First-principles data

At the r2SCAN+rVV10 level, a (100)-oriented Mo3Sb5Te2 surface (I4/mmm) shows a surface energy per unit area of 1.30 J/m².
At the r²SCAN level, a (001)-oriented Li13Cr3Mn2Si10HF10 surface (P4mm) (remark: perhaps lowered by a distortion) shows a surface energy per unit area of 1.18 J/m².
According to r2SCAN+rVV10, a (100)-oriented MoRuGe surface (F-43m) has a surface energy per unit area of 2.80 J/m².
According to r²SCAN, a (121)-oriented iron diantimonide surface (Pnnm) has a surface energy per unit area of 0.85 J/m².
At the r2SCAN+rVV10 level, a (511)-oriented HgSe2 surface (Pa-3) (remark: perhaps lowered by a distortion) shows a surface energy per unit area of 0.34 J/m².
At the r²SCAN level, a (312)-oriented iron distannide surface (I4/mcm) shows a surface energy per unit area of 0.86 J/m².
According to r2SCAN+rVV10, a (20-21)-oriented SrI2·6H2O surface (P321) has a surface energy per unit area of 0.24 J/m².
According to r²SCAN, a (331)-oriented Rb2Pt surface (Fm-3m) has a surface energy per unit area of 0.22 J/m².
According to r2SCAN+rVV10, a (110)-oriented ordered Cd2In0.5Ga0.5AsS2 surface (Cm) has a surface energy per unit area of 0.58 J/m².
According to r2SCAN+rVV10, a (11-20)-oriented ordered Sn0.5Ge0.5Se0.5S0.5 surface (R3m) has a surface energy per unit area of 0.47 J/m².
According to r²SCAN, the (001) surface of Zr5Pt2Au3In3Sn2 (Imm2) (remark: may be polar) has a surface energy per unit area of 1.83 J/m².
At the r2SCAN+U level, the (42-1) surface of Lu2MoO6 (C2/c) shows a surface energy per unit area of 0.88 J/m².
At the r²SCAN level, a (116)-oriented Zn2Al2SnAs4Se surface (I-4m2) shows a surface energy per unit area of 0.67 J/m².
According to r2SCAN+rVV10, the (20-21) surface of AcIn3 (P63/mmc) has a surface energy per unit area of 0.91 J/m².
At the r²SCAN level, a (100)-oriented Cs2Hf6O13 surface (C2/m) shows a surface energy per unit area of 0.79 J/m².
At the r2SCAN+rVV10 level, a (100)-oriented cesium lead fluoride surface (Amm2) shows a surface energy per unit area of 0.22 J/m².
According to r²SCAN, a (130)-oriented Ti4ON4 surface (I4/m) has a surface energy per unit area of 1.32 J/m².
At the r²SCAN level, the (001) surface of Sc2TcNi (P4/mmm) shows a surface energy per unit area of 1.76 J/m².
According to r²SCAN, the (10-17) surface of Zr2BS (R-3m) has a surface energy per unit area of 1.52 J/m².
At the r²SCAN level, a (10-11)-oriented WSiC2 surface (P6_3mc) shows a surface energy per unit area of 2.29 J/m².
At the r²SCAN level, the (11-20) surface of PbO (R3) shows a surface energy per unit area of 0.37 J/m².
At the r2SCAN+rVV10 level, the (310) surface of Cd2Sn2SbP3 (C2) shows a surface energy per unit area of 0.76 J/m².
According to PBEsol, a (111)-oriented LiSrO surface (P4/nmm) has a surface energy per unit area of 0.51 J/m².
At the r²SCAN level, a (121)-oriented ZnGa2SnAs4 surface (I-4) shows a surface energy per unit area of 0.73 J/m².